Calculated properties

Crystal	Space group	Method	Result	measured
monoclinic Pd2GeSb	P2_1/c, monoclinic	DFT (r2SCAN)	N(EF) including spin-orbit coupling 0.37 per eV per atom	-
tetragonal NiMg2	I4/mcm, tetragonal	DFT (r2SCAN)	Mg–Ni nearest-neighbor distance 2.63 Å	-
Hf2ON2	P1	DFT (r2SCAN)	bandgap pressure coefficient αP -5.6 meV/GPa; calculated band gap volume deformation potential 1.26 eV; calculated aV (lowest direct gap) 0.84 eV; K 225 GPa	-
triclinic Mn2CoO4	P1, triclinic	r2SCAN+U	formation energy from the elements -1.81 eV/atom	-
monoclinic TiFe2O4	C2/c, monoclinic	hybrid DFT (HSE06)	calculated energy gap 1.84 eV	TiFe2O4 (Fd-3m): band gap 2.12 eV
YScCS	P63mc	DFT (r2SCAN)	r2SCAN gap without SOC 0.21 eV	-
tetragonal Ir4La2Ge3As	P-4m2, tetragonal	DFT (r2SCAN)	interband ε2 averaged over 800–2500 nm 33	-
Ag6(BO4)(SO4)	I41/amd	DFT (r2SCAN)	formation energy from the elements -0.92 eV/atom	-